Computed values

compound & system & theory & strain energy per atom [meV/atom] & average in-plane normal stress (+ tensile, − compressive) [GPa] \\
\hline
Chevrel phase Mo6InS8 & -1.5% biaxial strain in the (0001) plane & PBEsol & 2.010 & -1.132 \\